W_La in rhombohedral LaAlO3 was studied in DD-RSH-CAM, where its minimum W–O interatomic distance in charge state -1 equals 2.09 Å, its displacement of W from the lattice site in charge state -1 equals 0.97 Å, its minimum W–O interatomic distance in charge state -2 equals 2.20 Å and its displacement of W from the lattice site in charge state -2 equals 0.84 Å.